With HSE06-D3//r²SCAN+rVV10, we obtain for SiCl4 on amorphous SiO2 with 4.1 Si-CH3 groups/nm² (coverage 0.69 per nm², intact) (remark: not checked against measurements; one small patch, and a learned potential made the glass; at best metastable, as a reacted form is lower in r2SCAN+rVV10) an adsorption energy, negative when adsorption is favourable of -0.55 eV.